Calculated properties

According to r²SCANh, monoclinic NdWBO$_{6}$ [P2$_{1}$, no. 4] has a density of 6.53 g/cm³ and an energy above competing phases of 19 meV/atom.
At the r2SCAN meta-GGA level, Ag2Al2Se3S [C2] shows a density of 4.72 g/cm³, an energy above competing phases of 3 meV/atom and a cohesive energy of 3.71 eV/atom.
At the r2SCAN meta-GGA level, hexagonal SrCuSi [P6$_{3}$/mmc, no. 194] shows a density of 4.39 g/cm³, a cohesive energy of 3.84 eV/atom and a states at Fermi level of 0.63 per eV per atom.
According to r2SCAN meta-GGA, tetragonal BeTaBO$_{5}$ [P4/nmm, no. 129] has a density of 5.83 g/cm³, an energy above competing phases of 90 meV/atom and a cohesive energy of 6.87 eV/atom.